DFT results

With r2SCAN, we obtain for CaAuGa (P-6m2) a reflectance (λ = 450 nm) of 56 %, a reflectance (λ = 550 nm) of 52 %, a reflectance (λ = 633 nm) of 73 % and a reflectance (λ = 650 nm) of 73 %.

Calculations on Ca2Ag4Al5 (Immm) with r2SCAN yield a partial DOS of Ca 3d states at E_F per eV and Ca atom of 0.40, a partial DOS of Ag 4d states at E_F per eV and Ag atom of 0.048 and a partial DOS of Al 3p states at E_F per eV and Al atom of 0.35.

With r2SCAN, we obtain for ScZnAlGe2 (P3m1) an interband ε_2 at 0.5 eV of 4.0, an interband ε_2 at 0.75 eV of 8.3, an interband ε_2 at 1 eV of 17, an interband ε_2 at 1.25 eV of 23, an interband ε_2 at 1.5 eV of 25 and an interband ε_2 at 2 eV of 18.

With r2SCAN, we obtain for TaNb2Zn (P4/mmm) a bulk modulus B_0 of 169 GPa.